crystal & symmetry & system & functional & remark & result \\
\hline
trigonal Ga6 N5 P1 & P3m1, #156 & - & DFT (PBEsol) & - & cell volume per atom 12.6 Å³/atom \\
C15 Laves phase BaPd2 & Fd-3m, #227 & +1.6% (001) biaxial strain & DFT (PBEsol) & doubtful & density of states within about 0.2 eV of the Fermi energy 0.230 states/eV per atom \\
cubic Ba2 Ir1 Mg1 O6 & Fm-3m, #225 & - & LAK & - & largest on-site spin moment 1.659 μ_B \\
monoclinic Cd1 Mg1 S4 Zn2 & Pm, #6 & - & PET-MAD-S 1.6+D3(BJ) (machine-learned potential) & - & cell volume per atom 21.3 Å³/atom \\
zinc-blende SnC & - & - & DFT (r2SCAN) & - & calculated band gap 0.95 eV \\
monoclinic Si8 V1 W3 & C2/m, #12 & - & PET-OMat-S (machine-learned potential) & - & cell volume per atom 13.5 Å³/atom \\
trigonal Li2 N2 Zr1 & P-3m1, #164 & - & DFT (PBE) & - & cell volume per atom 10.2 Å³/atom \\
monoclinic Hf1 N8 Si5 & Pm, #6 & - & SevenNet-0 (machine-learned potential) & - & lowest zone-centre optic mode frequency (negative when imaginary) 64.92 cm-1 \\
ReSSe & P63mc & - & optB88-vdW & - & formation energy -0.26 eV per atom \\
rhombohedral Ag1 Al1 O8 Pt3 & R3m, #160 & +2% (0001) biaxial strain & DFT (PBEsol) & - & relative change in the (0001) interplanar spacing -2.143 % \\
orthorhombic Hf1 O6 Pb1 Sr1 Ti1 & Pmm2, #25 & uniaxially strained by -3.6% along [100], zero transverse strain & DFT (PBE) & - & calculated band gap 2.26 eV \\
orthorhombic Nb1 Ru4 Ti2 W1 & Pmmm, #47 & - & DFT (r2SCAN) & - & density of states within about 0.2 eV of the Fermi energy 0.783 states/eV per atom \\